Calculated properties

NiCr₂S₄ (space group I4₁/amd, tetragonal), Cd-on-Ni substitution, 1/4 substitution
functional: r2SCAN-L
remark: doubtful
density of electronic states g(E) within roughly 0.4 eV on either side of the Fermi level: 0.411 states/eV per atom
spin polarization around the Fermi energy: 79.60 %
total spin magnetic moment of the cell: 18.12 Bohr magnetons
maximum local spin moment: 2.738 Bohr magnetons

ordered AgGaS₀.₅Se₁.₅ (space group C2, monoclinic), Ge-on-Ga substitution, 1/8 substitution
functional: PET-OMat-S+D3(BJ) (machine-learned potential)
substitution energy: 1.36 eV